With rev-vdW-DF2, we obtain for MnTe4Ti in P-3m1, trigonal (+3% biaxial strain in the (0001) plane) a net spin moment of 0.46 μB/atom.

Calculations on Fe7Pt in Cmmm, orthorhombic with PBEsol yield a net spin moment of 2.08 μB/atom.

With PBEsol, we obtain for LTO La2NiO4 (at 10 GPa) a net spin moment of 0.08 μB/atom.

Calculations on alpha-MnMoO4-type CrO4V (at 4.5 GPa) with PBE0 yield a net spin moment of 0.50 μB/atom.

With HSE06, we obtain for Fe5Ge2 in Ibam, orthorhombic (+2% biaxial strain in the (001) plane, other dimensions held) a net spin moment of 1.98 μB/atom.

With HSE06, we obtain for MnNi4Pd2Pt in P4/mmm, tetragonal a net spin moment of 1.03 μB/atom.

With LDA, we obtain for C12H10CuN12 in P-1, triclinic a net spin moment of 0.03 μB/atom.

With WC, we obtain for CoLaSi in P4/nmm, tetragonal a net spin moment of 0.10 μB/atom.

Calculations on α-MoNiO4 (+1.6% biaxial strain in the (001) plane) with HSE06 yield a net spin moment of 0.33 μB/atom.

With AM05, we obtain for AlGaMn in P42/mmc, tetragonal a net spin moment of 0.42 μB/atom.

With PBEsol+SOC, we obtain for Au8Fe in I4/mmm, tetragonal a net spin moment of 0.34 μB/atom.

With PBEsol, we obtain for Rh2NiAg3 in C2/m a net spin moment of 0.11 μB/atom.

Calculations on CoCuLu2O6 in R-3, rhombohedral with PBEsol yield a net spin moment of 0.20 μB/atom.

With optPBE-vdW, we obtain for Ni5Zn in Cmmm, orthorhombic a net spin moment of 0.30 μB/atom.

Calculations on Cr2O8Ti3 in C2/m, monoclinic (on the lattice of Cu2Ti3O8) with r2SCAN yield a net spin moment of 0.62 μB/atom.

With SOGGA11, we obtain for paramontroseite O2V in Pnma, orthorhombic (-2.4% biaxial strain in the (010) plane) a net spin moment of 0.33 μB/atom.